Calculations on rutile WO2 (at 1.5 GPa) with SCAN yield a DOS near E_F (about ±0.2 eV) of 0.277 states/eV per atom. Calculations on rhombohedral NbBSe in R-3m with HSE06 yield a DOS near E_F (about ±0.2 eV) of 0.151 states/eV per atom.